First-principles data

| compound | symmetry | case | theory | work function φ [eV] |
|---|---|---|---|---|
| Ti2SbTe2 | R-3m | sheet, 1 layer | mBEEF | 5.0 |
| Au3In2Sb(010) | Cmcm, orthorhombic | 3.7 Å film | HSE06 hybrid DFT | 4.1 |